According to transition-state theory on HSE06-D3(BJ)//r2SCAN+rVV10, the reaction RuCpEt(CO)2 → Ru(C5H5)Et(CO)* + CO (RuCpEt(CO)2 = dicarbonyl(cyclopentadienyl)(ethyl)ruthenium) at a full inhibitor layer of acetic acid (bound by AcOH + OH* → C2H3O2* + H2O; 3.4 per nm²), less one molecule per cell, on amorphous SiO₂ with 4.1×10¹⁴ OH/cm² (1.45 nm² periodic slab, gas held at 10 Pa) (remark: not checked against measurements; an unconfirmed saddle; one patch of a glass that a learned potential made; the slab has a lower form; with estimated vibrations) has a common logarithm of the forward reaction rate coefficient (per second, from the adsorbed state) at 250 °C of -8.7.
According to transition-state theory on optB88-vdW//r2SCAN+rVV10, the reaction Ru(tmm)(CO)3 → Ru(tmm)(CO)3* (between the inhibitors; Ru(tmm)(CO)3 = tricarbonyl(trimethylenemethane)ruthenium) at a full inhibitor layer of (dimethylamino)dimethyl(octyl)silane (bound by SiMe2(nOct)(NMe2) → SiC12H28N* + ½ H2; 1.9 per nm²) on clean ruthenium (0001) surface (1.57 nm² periodic slab, gas held at 10 Pa) (remark: not checked against measurements; from a constrained structure, not a true saddle; the top may be a constrained point on the way into the layer; with estimated vibrations) has an Arrhenius activation energy for reaction from the adsorbed state (250 °C) of 0.49 eV, a common logarithm of the forward reaction rate coefficient (per second, from the adsorbed state) at 250 °C of 7.3, a log10 kr (reverse reaction, kr in s⁻¹) at 250 °C of -5.7 and a base-10 logarithm of the reactive sticking coefficient, 250 °C of -0.3.
At the transition-state theory on optB88-vdW//r2SCAN+rVV10 level, the reaction HfCp(OMe)3 → Hf(C5H5)(OMe)2* + OMe* (HfCp(OMe)3 = (cyclopentadienyl)trimethoxohafnium) at a full inhibitor layer of aniline (bound by aniline → C6H6N* + ½ H2; 5.4 per nm²) on clean copper (111) surface (1.48 nm² periodic slab, gas held at 10 Pa) (remark: not checked against measurements; a structure isn't fully relaxed; a surface atom is drawn up, over an unknown barrier; from a constrained structure, not a true saddle; with estimated vibrations) shows a common logarithm of the forward reaction rate coefficient (per second, from the adsorbed state) at 250 °C of -18.2.
At the transition-state theory on rev-vdW-DF2//r2SCAN+rVV10 level, the reaction F* + Hf(NEtMe)4 → NEtMe* + HfF(NEtMe)3 (Hf(NEtMe)4 = tetrakis(ethylmethylamido)hafnium) on F-terminated amorphous Al₂O₃ (7.2 F nm⁻²) (2.22 nm² periodic slab, gas held at 10 Pa) (remark: this method missed its lab check on sticking probabilities; a lower path may exist; includes a rearrangement of the surface; one patch of a glass that a learned potential made; the saddle may be that of another motion; the slab has a lower form; with estimated vibrations) shows a common logarithm of the forward reaction rate coefficient (per second, from the adsorbed state) at 250 °C of -11.6.